Formula, Symmetry, Theory, Shear sound speed (polycrystalline) [km s⁻¹], θD from the mean sound velocity [K]
Cu4C4N4Se3S, Cm, PET-OMAD-S (machine-learned potential), 2.101, 266.2